| formula | space group | system | functional | remark | energy of formation [eV] |
|---|---|---|---|---|---|
| titanium(II) telluride (TiTe) | P4/nmm, No. 129 | neutral nitrogen interstitial defect (N(i)), tellurium-rich, 32 atoms/cell | HSE06+D3(BJ) | doubtful: it includes the strain energy of another functional's geometry | -1.47 |
| Y10Sn3As3 | P-62m, No. 189 | neutral antisite tin on the arsenic sublattice (Sn(As)), 32-atom supercell, referenced to the pure elements | MACE-MPA-0 (machine-learned potential) | - | 0.84 |
| Fe3GaSn2 | P6/mmm, No. 191 | neutral antisite tin on the gallium sublattice (Sn(Ga)), 36-atom supercell, referenced to the pure elements | LDA | doubtful: it includes the strain energy of another functional's geometry | -0.21 |
| barium yttrium oxide (BaY2O4) | Cmcm, No. 63 | neutral hydrogen interstitial defect (H(i)), 28-atom supercell, referenced to the pure elements | PBEsol | - | 2.09 |